Simulation summary

compound; space group; case; theory; remark; result
HfZrO4; P-1; Si on Hf's site, an ordered alloy; r²SCAN; this charge state isn't settled; Q_Bader(Si), q = +4 3.31 e
Si substituting for Ti in a stack of amorphous Al2O3 sandwiched between TiN(001) electrodes, with 5.2 nm⁻² of excess O; -; 1.0 Å from the electrode's outer plane at interface 1, at a site bonded to 5 N + 1 O, 8.6×10¹³ per cm²; HSE06; "one site in one model; the defect moves or rebonds away from this site"; net atomic charge of Si from Bader analysis 3.19 e